Simulation summary

Sr2P7Br [P213] by r2SCAN meta-GGA -> mean on-site interatomic force constant (IFC) for Sr 54 N/m, mean on-site interatomic force constant (IFC) for P 184 N/m, mean on-site interatomic force constant (IFC) for Br 29 N/m